First-principles data

r2SCAN predicts that Hf5TiZn4 (space group P4/mmm) has an orbital-resolved DOS at EF for Hf 5d (eV⁻¹ per Hf atom) of 0.71, an orbital-resolved DOS at EF for Ti 3d (eV⁻¹ per Ti atom) of 1.03 and an orbital-resolved DOS at EF for Zn 3d (eV⁻¹ per Zn atom) of 0.011.